copper (space group Fm3̄m, no. 225), Mg_Cu center
functional: r2SCAN + defect scattering theory
residual resistivity per atomic percent in the dilute limit: 0.687 μΩ cm per at.%

interstitial O₂ in a-InGaZnO with In:Ga:Zn = 3:1:1, next to a void, where at charge 0 it settles as molecular O₂ in the triplet state, one O lacking metal bonds and the other forming a 2.61 Å bond to In
functional: HISS
remark: a learned potential made the glass; not checked against measurements, and a related check on crystals missed; one site in one model
effective correlation energy U: 0.62 eV

CH₃C(CH)NCCHN(a) → CH₃C(C)NCCHN(a) + H(a) on CoAl(110)-Al/Co
functional: optB88-vdW//rev-vdW-DF2
remark: the same calculation in rev-vdW-DF2 missed its lab check
activation energy from the adsorbed reactant: 0.36 eV

gaseous W(CO)5(NCMe), name: (acetonitrile)pentacarbonyltungsten
functional: ωB97M-V//ωB97X-D3(BJ)
W 5d character of the orbital vacated on vertical ionization: 62 %
O 2p character of the orbital vacated on vertical ionization: 19 %
C 2p character of the orbital vacated on vertical ionization: 17 %
r_rms of the orbital vacated on vertical ionisation: 2.0 Å